Calculated properties

With rev-vdW-DF2, we obtain for CH3C* → CH3* + C* on Mo(111) (remark: not checked against measurements) a reaction energy at infinite separation of the adsorbed species of 0.07 eV. Calculations on dissociation of adsorbed CH3I into CH3* and I* on Si-terminated CoSi2(111) with optB88-vdW//rev-vdW-DF2 (remark: not checked against measurements) yield a reaction energy at infinite separation of the adsorbed species of -1.51 eV. Calculations on the reaction O-H* + (O)2AlCl* → (O)3Al* + HCl (later ligand exchange; following O-H* + AlCl3 → O-AlCl2* + HCl and then O-H* + O-AlCl2* → (O)2AlCl* + HCl; the grafted Al is bonded to two O and one OH of the surface) on α-Al2O3(0001), hydroxylated, 15.3 bridging OH groups/nm² (surface cell area 1.37 nm²) with rev-vdW-DF2//r2SCAN+rVV10 (remark: not checked against measurements) yield a reaction energy with products at infinite separation of 2.00 eV. With rev-vdW-DF2//r2SCAN+rVV10, we obtain for the reaction SiH2Cl2 → SiH2Cl* + Cl* (dissociative adsorption) on Ir(111) surface, no adsorbates or surface termination groups (surface cell area 1.02 nm²) (remark: not checked against measurements; other bonds change too) a reaction energy from separated reactants to product of -2.16 eV. With optB88-vdW//rev-vdW-DF2, we obtain for the reaction Ir(acac)3* → Ir(CH3C(O)CHC(CH2)O)(acac)2* + H* on Si-terminated IrSi(011) (axes b < a < c) (acac: acetylacetonate) (remark: this method puts whole depositions too far uphill) a reaction energy at infinite separation of the adsorbed species of -1.27 eV. With rev-vdW-DF2, we obtain for the reaction CHNH2* → NH2* + CH* on Al-terminated γ-TiAl(110) (remark: not checked against measurements) a reaction energy at infinite separation of the adsorbed species of -1.34 eV. Calculations on the reaction Al(CH3CH(CH2)CH3)2(EtCp)* → Al(CH3CH(CH2)CH3)(EtCp)* + CH3CH(CH2)CH3* on Al/Co-terminated CoAl(110) with optB88-vdW//rev-vdW-DF2 (remark: this method puts whole depositions too far uphill; the program warned about an electronic state) yield a reaction energy at infinite separation of the adsorbed species of -0.45 eV. With r2SCAN+rVV10, we obtain for the reaction MoO2Cl2 → MoO2Cl* + Cl* at a full inhibitor layer of ethanethiol (bound by EtSH → C2H5S* + ½ H2; 5.0 per nm²) on pristine (100) surface of TiN (1.78 nm² surface unit cell) (remark: not checked against measurements; other bonds change too) a ΔE_r for forming the adsorbed products from the non-interacting reactants of -2.08 eV. With rev-vdW-DF2, we obtain for the reaction Ru(cyclo[CCHCHCHCHCH])(chd)* → Ru(chd)* + cyclo[CCHCHCHCHCH]* on Ru(10-11) (chd: 1,3-cyclohexadiene) (remark: this method puts whole depositions too far uphill) a reaction energy at infinite separation of the adsorbed species of -0.20 eV. With rev-vdW-DF2//r2SCAN+rVV10, we obtain for the reaction [C2H5O]* + Hf(NMe2)4 → NMe2* + [C2H5O]Hf(NMe2)3 (Hf(NMe2)4 = tetrakis(dimethylamido)hafnium) at a full inhibitor layer of ethanol (bound by EtOH + OH* → C2H5O* + H2O; 5.6 per nm²) on Cu2O(100) with 5.6 bridging OH per nm² (a model of copper's native oxide) (1.43 nm² cell) (remark: not checked against measurements; in the adsorbed product the ligand only bridges to the surface) a ΔE_r for forming the adsorbed products from the non-interacting reactants of 1.50 eV. Calculations on the reaction acac* → CH3C(O)CHC(CH2)O* + H* on Al-terminated θ-CuAl2(001) (acac: acetylacetonate) with r2SCAN+rVV10//rev-vdW-DF2 (remark: not checked against measurements; the surface itself rearranges) yield a reaction energy at infinite separation of the adsorbed species of 0.03 eV. Calculations on the reaction CH3CO* + O* → CH2CO* + OH* on Ni(111) with optB88-vdW//rev-vdW-DF2 (remark: not checked against measurements) yield a reaction energy at infinite separation of the adsorbed species of 0.50 eV. With r2SCAN+rVV10, we obtain for the reaction Mo(C6H6)2 → Mo(C6H6)* + C6H6 on hydroxylated m-ZrO2(-111) with 4.5 bridging OH/nm² (1.33 nm² surface unit cell) (remark: not checked against measurements; a structure isn't fully relaxed) a ΔE_r for non-interacting reactants going to non-interacting products of -0.15 eV. Calculations on the reaction O-[C6H11]* + HfCp(NMe2)3 → O-Hf(C5H5)(NMe2)2* + [C6H11]NMe2 (HfCp(NMe2)3 = (cyclopentadienyl)tris(dimethylamido)hafnium) at a full inhibitor layer of 3-hexyne (bound by hexyne + H* → C6H11*; 2.5 per nm²), less one molecule per cell, on amorphous HfO2 with 6.7 OH/nm² (1.19 nm² surface unit cell) with ωB97M-V//r2SCAN+rVV10 (remark: not checked against measurements; one patch of a glass that a learned potential made) yield a ΔE_r for forming the adsorbed products from the non-interacting reactants of -1.95 eV and a ΔE_r for non-interacting reactants going to non-interacting products of -1.23 eV. With rev-vdW-DF2//r2SCAN+rVV10, we obtain for the reaction Ru(tmm)(CO)3 → Ru(tmm)(CO)2* + CO* (Ru(tmm)(CO)3 = tricarbonyl(trimethylenemethane)ruthenium) at a full inhibitor layer of acetic acid (bound by AcOH → C2H3O2* + H*; 3.2 per nm²), less one molecule per cell, on bare TiSi2 (C54) (001) (1.57 nm² surface unit cell) (remark: not checked against measurements; a spectator ligand has slipped on or left its metal; the slab has a lower form) a ΔE_r for forming the adsorbed products from the non-interacting reactants of -0.22 eV. Calculations on the reaction O-Sn(NMe2)3* + O → O-Sn(NMe2)2(NMeCH2)* + OH (hydrogen abstraction by a radical; following O-H* + Sn(NMe2)4 → O-Sn(NMe2)3* + HNMe2; the grafted Sn is bonded to one O of the surface) on silanol-terminated SiO2(101) in the α-cristobalite structure, α_OH = 4.9 OH/nm² (single silanols only) (surface cell area 1.63 nm²) with ωB97M-V//r2SCAN+rVV10 (remark: not checked against measurements; other bonds change too) yield an energy change on going from the separated reactants to the separated products of -0.77 eV. With optB88-vdW//r2SCAN+rVV10, we obtain for the reaction [C4H11O3Si]* + Mo(CO)6 → [C4H11O3Si]Mo(CO)5* + CO at a full inhibitor layer of butyltrihydroxysilane (bound by Si(nBu)(OH)3 + NH2* → SiC4H11O3* + NH3; 3.4 per nm²), less one molecule per cell, on amorphous Si3N4 film surface with NH2 and NH site densities of 4.3 and 4.3 nm⁻², respectively (1.16 nm² surface unit cell) (remark: not checked against measurements; its edge-sharing tetrahedra may be unusually reactive; one patch of a glass that a learned potential made; the reference layer relaxed to a lower form; the slab has a lower form) a ΔE_r for forming the adsorbed products from the non-interacting reactants of -0.17 eV. With r2SCAN+rVV10, we obtain for the reaction O-H* + HfCpCl3 → O-Hf(C5H5)Cl2* + HCl (HfCpCl3 = trichloro(cyclopentadienyl)hafnium) on a-WO3 with 4.1 OH/nm² (W native oxide model) (1.46 nm² surface unit cell) (remark: not checked against measurements; one patch of a glass that a learned potential made) a ΔE_r for forming the adsorbed products from the non-interacting reactants of -0.80 eV, a ΔE_r for non-interacting reactants going to non-interacting products of -0.66 eV and a product desorption energy of 0.14 eV. Calculations on the reaction Mo((CH3)3CNH)((CH3)3CN)(NH2)* → Mo((CH3)3CNH)((CH3)3CN)(NH)* + H* on Mo/N-terminated β-Mo2N(001) with rev-vdW-DF2 (remark: this method puts whole depositions too far uphill; the program warned about an electronic state) yield a reaction energy at infinite separation of the adsorbed species of -0.07 eV. Calculations on the reaction P-O + H2 → P-H + H-O of one molecule with one P-O bond in BPSG with an atomic ratio B:P:Si = 3:2:14 (modeled as Si28B6P4O75) (at a representative 1.57 Å P–O bond, attacked P coordinated by 4 O, leaving O by 1 P and 1 Si, P–O–Si angle 128°) with r2SCAN on r2SCAN+rVV10 geometries (remark: the same calculation in r2SCAN+rVV10 missed its lab check on reaction energies; the glass is a bond-switching model) yield a reaction energy relative to the gas-phase molecule and the pristine glass (negative = exothermic) of 0.60 eV. Calculations on the reaction Hf(NMe2)4 → C8H23HfN4* + H* (by C-H scission; Hf(NMe2)4 = tetrakis(dimethylamido)hafnium) at a full inhibitor layer of ethanol (bound by EtOH → C2H5O* + ½ H2; 6.7 per nm²) on bare (110) face of tungsten (1.48 nm² surface unit cell) with rev-vdW-DF2//r2SCAN+rVV10 (remark: not checked against measurements; a product has no bond to the surface, and might desorb; its electronic state is in doubt; the inhibitors move aside, over an unknown barrier) yield a ΔE_r for forming the adsorbed products from the non-interacting reactants of 0.55 eV. With optB88-vdW//rev-vdW-DF2, we obtain for NO* + * → N* + O* on Rh(111), with * a surface site (remark: not checked against measurements) a reaction energy at infinite separation of the adsorbed species of -0.97 eV. With rev-vdW-DF2, we obtain for the step in which adsorbed CHCHCH2O and adsorbed O react to give adsorbed CCHCH2O and adsorbed OH on Co(0001) (remark: not checked against measurements) a reaction energy at infinite separation of the adsorbed species of 0.02 eV. Calculations on dissociation of adsorbed CH3CHC into CH2CHC* and H* on Si-terminated Mo3Si(110) with r2SCAN+rVV10//rev-vdW-DF2 (remark: not checked against measurements) yield a reaction energy at infinite separation of the adsorbed species of 0.23 eV.